DFT results

crystal & space group & method & enthalpy of formation [eV atom⁻¹] \\
\hline
Zr3Ir2RhIn3 & P-62m & r²SCAN & -0.76 \\
Sr3Mg2Al4 & #12 & PBEsol & -0.13 \\